First-principles data

r2SCAN+rVV10 on rescaled r2SCAN geometries run on Ta (No. 229), vacancy-trapped phosphorus, phosphorus uptake from PH3 with H2 evolution, at a site bordered by 14 Ta, counting the cost of creating the vacancy (remark: not checked against measurements) finished: energy of solution ΔE_sol (ZPE not included) = -0.77 eV, solution energy with zero-point vibrational energy (ZPVE) evaluated at the r2SCAN level = -0.99 eV
HSE06 on r2SCAN geometries run on amorphous InZnO_x (In/Zn = 2/1), hydroxyl's O at interstitial H (charge -1; with two electrons trapped on metals) (remark: such values missed their lab check; a learned potential made the glass; most sites may ionize in a larger cell; some sites aren't minima in HSE06; most sites include a lasting rearrangement of the glass; most sites are probably less stable than at charge +1) finished: site-averaged ¹⁷O quadrupolar coupling magnitude abs(C_Q) over 6 sites bonded to 3 In = 4.99 MHz, ¹⁷O C_Q magnitude (mean of the 3 sites with 1 In and 1 Zn neighbors) = 4.75 MHz, ¹⁷O C_Q magnitude (mean of the 9 sites with 1 In and 2 Zn neighbors) = 5.79 MHz
r2SCAN+rVV10 run on hydroxylated α-Al2O3(0001), with 15.3 bridging OH per nm², band of the symmetric C-H stretch of CH3 bonded to Si (3 modes per cell) at the reacting site before the step O-SiMe3* + Al2Me6 → O-Al2Me5* + SiMe4 (earlier: SiMe3(NMe2) binds at O-H and loses NMe2 as HNMe2), 1.4 nm² cell finished: mean bond length ⟨r⟩ of the stretching bonds = 1.095 Å, Cartesian interatomic force constant along the bond = 29.8 eV/Å²
rev-vdW-DF2 run on Pd in place of one Mo atom 1.2 Å below the Si-terminated hexagonal MoSi2(10-11) surface finished: perpendicular height of palladium measured from the outermost atoms of the clean surface = -1.27 Å, Pd offset from the lattice site = 0.12 Å, distance between Pd and the closest Si atom = 2.51 Å, net Bader charge of Pd = -0.62 e, maximum host-atom displacement = 0.18 Å
r2SCAN+rVV10 on rescaled r2SCAN geometries run on OsAl (No. 221), one He atom captured by the Al monovacancy, He coordinated by 7 Al and 7 Os, one Os displaced from its lattice site onto the Al sublattice (remark: not checked against measurements; the lone vacancy reconstructs, with one Os atom moved from its own site to a site of Al) finished: vacancy trapping energy of interstitial helium neglecting zero-point energy (positive when trapping is favorable) = 3.30 eV, Eb(He–vacancy) for interstitial He (positive = bound, incl. r²SCAN ZPE) = 3.30 eV
RPBE run on diffusion of Ti along the coincidence interface between Ir(111) and N-terminated TiN(111), 16:13 heterointerface supercell, azimuthal angle 13.9°, misfit strain of 0.8% and 0.8% accommodated in TiN (remark: the same calculation in r2SCAN missed its lab check; an idealized interface) finished: activation enthalpy of diffusion in the [-101] direction, including any defect formation enthalpy = 2.19 eV, activation enthalpy of diffusion in the [1-21] direction, including any defect formation enthalpy = 2.19 eV, activation energy difference relative to bulk diffusion, along the easiest direction = -1.97 eV, activation energy in the easiest direction minus the bulk value, plus the segregation energy = -3.16 eV
DFT (r2SCAN) run on Co_i in amorphous Ta3N5, εF = Eg/2, referenced to the VBM (remark: not checked against measurements; a learned potential made the glass) finished: lowest-energy charge state = 2 e
r2SCAN ΔSCF on HSE06 geometries run on SiO2/4H-SiC(1-100), O atom (bonded to 1 C at 1.52 Å and 2 Si at 1.83 to 1.91 Å; 4.5 Å from the defect's centre; 1.0 Å into the amorphous SiO2 from the interface) at an O vacancy (charge +2; 0.3 Å into the amorphous SiO2 from the interface) in a stack (remark: atoms' shifts narrowly missed their lab check; one small model of the interface) finished: O 1s binding energy shift with respect to the same atom without the defect = 2.57 eV
HISS run on N_O with added H near the a-Al2O3/a-InGa3Zn2O8 interface, depth in a-InGa3Zn2O8 = 2.5 Å, relative to interface 1 (remark: one site in one model; includes a wider rearrangement of the stack; not checked against measurements) finished: detachment energy of hydrogen as a free atom, with the charge state staying at 0 = 4.63 eV, energy released on binding a free H atom, with the Fermi level at the conduction-band minimum of amorphous InGa3Zn2O8 = 3.11 eV
r2SCAN molecular dynamics run on Cu(100), with half a layer of Cl in fourfold hollows (c(2×2)), recoil ejection of CuCl from the surface, kick along the outward normal to the group CuCl as a whole with ligands that it shared with its neighbours, which has 8 Cu-Cu, 1 Cu-Cl and 3 Cl-Cu bonds to the surface and whose Cu lies 1.66 Å below the highest atom, 1.01 nm² cell at 0 K, one trajectory after a recoil of 6.222 eV finished: increase in potential energy at t = 134.57 fs = 3.12 eV, increase in potential energy at t = 162.53 fs = 3.47 eV, increase in potential energy at t = 194.78 fs = 3.83 eV, increase in potential energy at t = 236.71 fs = 4.44 eV, increase in potential energy at t = 294.49 fs = 4.62 eV
binary-encounter-Bethe (BEB) theory on G0W0 levels//ωB97X-D3(BJ) run on gaseous SiH3O, name: siloxy radical (remark: not checked against measurements) finished: energy of the electron-impact ionisation cross-section maximum = 76 eV
HSE06 on r2SCAN geometries run on amorphous oxide with a metal composition of In:Ga:Zn = 5:1:6, O atom (bonded to 1 In and 3 Zn; 3.18 Å from the defect) at an O vacancy with one H 2.5 Å away (charge -1; as H on metal; the missing O was bonded to 3 In; the metals nearest to the vacant site are In at 1.9 Å, In at 2.2 Å, In at 2.4 Å, In at 2.5 Å and Ga at 3.6 Å) (remark: such values missed their lab check; a learned potential made the glass; it may ionize in a larger cell; metals trap two of the electrons, and in HSE06 such forms are almost never as stable as charge +1; includes a lasting rearrangement of the glass) finished: C_Q (e²qQ/h) of ¹⁷O = -1.19 MHz
hybrid DFT (HSE06) run on antiferrodistortive SrTiO3, substitutional Cu impurity at the Ti site, N↑ − N↓ equivalent to 1 μB at q = +2 and 0 μB at q = +1 (remark: a lower electronic state was found; depends on the cell's size; may include a distortion of the host itself; such energies were too low in their lab check) finished: vertical emission energy for radiative capture of an electron by the defect in charge state +2 = 1.34 eV, vertical absorption energy for exciting a valence band electron to the defect at charge +2 = 2.02 eV
r2SCAN on HSE06 geometries run on A-type La2O3, substitutional Si impurity at the La site, charge 0, spin 1/2, about Cs symmetry, nucleus: La with 7 O at 2.39 to 2.85 Å, with the most spin, mean of 2 alike (remark: this charge is never the stable one; probably depends on the cell's size) finished: spin density integrated over the atom's Voronoi cell = 0.128 electrons
r2SCAN on r2SCAN+rVV10 geometries run on W(110), with half a layer of O in threefold hollows (2×1), N atom (in C6H18HfN3; bonded to 2 C and Hf; one of 2 alike) of the adsorbed product of the step Hf(NMe2)4 → Hf(NMe2)3* + NMe2*, coverage 0.88 per nm² (remark: the product may have lower forms; the hole is probably overscreened in this small cell) finished: N Bader charge (core-hole state, incl. hole charge) = -1.19 e, Bader electrons gained by the adsorbate upon core-hole creation (overestimates the charge transfer) = 0.50
transition-state theory on r2SCAN+rVV10 run on α-cristobalite SiO2(101) with 4.9 F per nm², ligand transfer F* + AlF(CH3)2 → CH3* + AlF2(CH3), which hands CH3 to a top Si atom (originally bonded to 3 O and 1 F), 1.63 nm² cell (remark: this method missed its lab check on barriers; a higher saddle may lie on the way) finished: log10 r (r in s⁻¹ per free site) from the gas phase at 1 Torr, 150 °C = -4.2, log10 r (r in s⁻¹ per free site) from the gas phase at 1 Torr, 250 °C = -3.5, log10 r (r in s⁻¹ per free site) from the gas phase at 1 Torr, 350 °C = -3.0, log10 k (k in s⁻¹) at 150 °C, starting from the adsorbed state = 0.7, log10 k (k in s⁻¹) at 250 °C, starting from the adsorbed state = 2.7, log10 k (k in s⁻¹) at 350 °C, starting from the adsorbed state = 4.0
hybrid DFT (HSE06) run on Al2SbAs (No. 115), substitutional Be impurity at the Al site, ordered phase of the alloy finished: shortest Be–As bond length, q = 0 = 2.30 Å, displacement of Be from the lattice site in charge state 0 = 0.11 Å, shortest Be–As bond length, q = -1 = 2.34 Å, displacement of Be from the lattice site in charge state -1 = 0.00 Å
rev-vdW-DF2 run on the reaction Rh(CH2CHCHCH2)(Cp)* → Rh(CH2CHCHCH)(Cp)* + H* on Rh(111) precovered with 5.7 NH per nm², 1.57 nm² cell (remark: this method missed its lab check on clean surfaces' barriers) finished: TS energy vs. gas-phase reactant = -0.19 eV
DFT (r2SCAN) run on bixbyite In2O3 (Ia-3), interstitial F, net spin 1 μB at charge 0 and 0 μB at charge -1 (remark: one vibration describes it poorly; the host also self-traps holes; from an extrapolated curve; such barriers missed their lab check, and real ones can be far lower) finished: classical hole trapping barrier from configuration-coordinate potential energy curves, defect charge -1 before capture = 0.11 eV, Marcus activation energy for hole capture by the defect in charge state -1 = 0.16 eV
LAK with a full core hole on r2SCAN geometries run on amorphous oxide with a metal composition of In:Ga:Zn = 3:2:1, mean spectrum of 64 random O atoms, no defects, spectrum broadened by 1 eV and calibrated in energy to the experimental ZnO peak (remark: not checked against measurements; a learned potential made the glass) finished: height of the only peak in the O K-edge absorption cross-section = 0.89 Mb
LAK on r2SCAN geometries run on amorphous oxide with a metal composition of In:Ga:Zn = 1:4:1, O atom (bonded to 1 In and 2 Ga; 2.96 Å from the defect) (the lower in coupling of 2 such) at an O vacancy (charge +2; the missing O was bonded to 1 In, 2 Ga and 1 Zn; nearest metals In at 2.4 Å, Ga at 2.5 Å, Zn at 2.7 Å, Ga at 2.8 Å and Zn at 3.2 Å) (remark: such values missed their lab check; a learned potential made the glass; includes a lasting rearrangement of the glass; the sign means little, as η is near 1) finished: C_Q (e²qQ/h) of ¹⁷O = 5.32 MHz
HSE06 on r2SCAN geometries run on non-crystalline InGaZnO4 formed by cooling at 3 kelvin per picosecond, Ga atom (bonded to 4 O; 3.58 Å from the defect) at an O vacancy (charge +2; the missing O was bonded to 1 In, 1 Ga and 1 Zn; nearest metals In at 2.1 Å, Ga at 2.4 Å, Zn at 2.7 Å, Ga at 3.6 Å and Ga at 3.7 Å) (remark: such values missed their lab check; a learned potential made the glass; includes a lasting rearrangement of the glass; the sign means little, as η is near 1) finished: C_Q(⁷¹Ga) = -17.8 MHz
r2SCAN ΔSCF on r2SCAN+rVV10 geometries run on clean Si-Co-Si trilayer-terminated CoSi2(111), F atom (bonded to Mo, and to Si of the surface; one of 3 alike) of intact adsorbed MoF6, surface coverage 0.91 nm⁻² (remark: its lab check passed, but had no case like this; partly dissociated, with a bond stretched by over 18%; at best metastable, as a reacted form is lower) finished: F 1s BE (vs. EF, one-point calibration to experiment) = 685.69 eV
ωB97M-V//r2SCAN+rVV10 run on (10-14) facet of MnCl2, reaction Mn(SCH3)* + Cl* → Mn vacancy + MnCl(SCH3)(g) at a top Mn atom (originally bonded to 5 Cl), 1.58 nm^2 surface supercell (remark: not checked against measurements) finished: ΔE_des of the etch product = 3.45 eV